Calculated properties

Lu₃InO₆ in Ia3̄ by DFT (r2SCAN) -> net magnetic moment 0.0 μB/atom
SrAc₂S₂F₄ in I4/mmm by r²SCAN+rVV10 -> net magnetic moment 0.0 μB/atom
Pt₂NiGe in I4/mcm by DFT-PBE -> net magnetic moment 0.0 μB/atom
CaThH4 in P4/mmm by DFT (r2SCAN) -> net magnetic moment 0.0 μB/atom
In3NbMoS4 in P3m1 by vdW-DF3-opt2 -> net magnetic moment 0.0 μB/atom
LuAu₃ in Pmmn by DFT (r2SCAN) -> net magnetic moment 0.0 μB/atom
Fe₃CoN in Pm3̄m by DFT (r2SCAN) -> net magnetic moment 2.0 μB/atom
GaSn₂Br₅ in P2₁/c by r²SCAN+rVV10 -> net magnetic moment 0.0 μB/atom
niobium dioxide fluoride (NbO₂F) in Cm by DFT (r2SCAN) -> net magnetic moment 0.0 μB/atom
Lu₂ScSe₄ in Cmmm by r²SCAN+rVV10 -> net magnetic moment 0.0 μB/atom
K₂Au in I4/mcm by DFT (r2SCAN) -> net magnetic moment 0.0 μB/atom
caustic soda (NaOH) in Imm2 by DFT (r2SCAN) -> net magnetic moment 0.0 μB/atom
Mg₅Rh₈As₃ in Pm3̄m by DFT (r2SCAN) -> net magnetic moment 0.0 μB/atom
SnS2 in I-42d by r²SCAN+rVV10 -> net magnetic moment 0.0 μB/atom
alpha-barium dichromate by DFT (r2SCAN) -> net magnetic moment 0.0 μB/atom
HgCdSiTe₄ in P4̄2₁m by r²SCAN+rVV10 -> net magnetic moment 0.0 μB/atom
Hf2TaRe in Fm-3m by r²SCAN+rVV10 -> net magnetic moment 0.0 μB/atom
MgOsH₈ in I4̄2m by DFT (r2SCAN) -> net magnetic moment 0.0 μB/atom
BiVS₂ in P6₃/mmc by DFT (r2SCAN) -> net magnetic moment 0.0 μB/atom
Sn₃P₄ in P2₁/c by DFT (r2SCAN) -> net magnetic moment 0.0 μB/atom
Pb₂WO₅ in C2/m by DFT (r2SCAN) -> net magnetic moment 0.0 μB/atom
HfPdSb in Pnma by DFT (r2SCAN) -> net magnetic moment 0.0 μB/atom
Tl₂BaS₂ in P3̄m1 by DFT (r2SCAN) -> net magnetic moment 0.0 μB/atom
NaWO₃F in P2₁ by r²SCAN+rVV10 -> net magnetic moment 0.0 μB/atom
Na₂CdSnS₄ in I4̄2m by r²SCAN+rVV10 -> net magnetic moment 0.0 μB/atom
caesium hexachloroplumbate(IV) (Cs₂PbCl₆) in P3̄m1 by r²SCAN+rVV10 -> net magnetic moment 0.0 μB/atom
CaBiO2Br in P21/m by hybrid DFT (HSE06) -> net magnetic moment 0.0 μB/atom
indium(II) selenide (InSe) in P3m1 by r²SCAN+rVV10 -> net magnetic moment 0.0 μB/atom
MgAl₆Si₄ in R3̄c by DFT (r2SCAN) -> net magnetic moment 0.0 μB/atom
AuS₂ in C2/c by r²SCAN+rVV10 -> net magnetic moment 0.0 μB/atom
Ca2Al4TeSe7 in Pm by DFT (r2SCAN) -> net magnetic moment 0.0 μB/atom
TlNbO3 in R-3 by r²SCAN+U+rVV10 -> net magnetic moment 0.0 μB/atom